First-principles data

compound & case & functional & remark & ⁹¹Zr isotropic hyperfine coupling constant [MHz] \\
\hline
monoclinic ZrO2 & Sr on the Zr site next to Ta on the Zr site (Sr_Zr–Ta_Zr), charge 0, spin 1/2, about C1 symmetry, nucleus: Zr with 7 O at 2.04 to 2.24 Å, 3.13 Å from the atom with the most spin & DD-PBE0 on HSE06 geometries & this charge is never the stable one; the isotropic part is numerically unsure by about 3 MHz; the isotropic part lacks core polarization & 4.17 \\